the aqueous cleavage of the Si-O bond of Si(OH)3-OSiH3 (a cluster model of SiO2) by H2PO4⁻, 3 further explicit waters, etchant at 1 mol/L, associative path by r2SCAN-D4/SMD//B3LYP-D4 (remark: this method missed its lab check; in ωB97M-V/SMD it lies below a neighboring minimum, so is no barrier from that side) => G(TS3, Si-O breaking) − ΣG(isolated reactants) at 25 °C 59.5 kJ mol⁻¹
Si-Si bond breaking in Si(OSiH₃)₃-SiH₃ (cluster model of Si with a native oxide overlayer, etchant: OH⁻, solvent: water), 3 further explicit waters, etchant at 1 mol/L, associative path by r2SCAN-D4/SMD//B3LYP-D4 (remark: this method missed its lab check; in ωB97M-V/SMD it lies below a neighboring minimum, so is no barrier from that side) => free energy of the H-transfer transition state TS3 relative to the isolated reactants at 25 °C -21.8 kJ mol⁻¹